{"compound": "α-aluminum oxide", "system": "Mo_Al, μ_tot(q = -3) = 0 μB, μ_tot(q = -4) = 1 μB, q = -3 in a metastable atomic configuration", "method": "HISS", "remark": "a lower electronic state was found; an unsure charge correction; such values missed their lab check", "relaxation energy (charge -3, from the geometry of charge -4) [eV]": 1.12, "Huang Rhys factor (charge -3, from the geometry of charge -4)": 15, "effective phonon energy (charge -3, along the -3/-4 configuration coordinate) [meV]": 66, "relaxation energy (charge -4, from the geometry of charge -3) [eV]": 1.12, "Huang Rhys factor (charge -4, from the geometry of charge -3)": 15, "effective phonon energy (charge -4, along the -3/-4 configuration coordinate) [meV]": 66}
{"compound": "α-quartz silicon dioxide", "system": "C_O–V_O pair, total magnetic moment 1 μB for q = -1 and 0 μB for q = -2", "method": "DD-r2SCAN", "remark": "such values missed their lab check", "relaxation energy (charge -1, from the geometry of charge -2) [eV]": 1.60, "Huang Rhys factor (charge -1, from the geometry of charge -2)": 30, "effective phonon energy (charge -1, along the -1/-2 configuration coordinate) [meV]": 47, "relaxation energy (charge -2, from the geometry of charge -1) [eV]": 1.60, "Huang Rhys factor (charge -2, from the geometry of charge -1)": 29, "effective phonon energy (charge -2, along the -1/-2 configuration coordinate) [meV]": 49}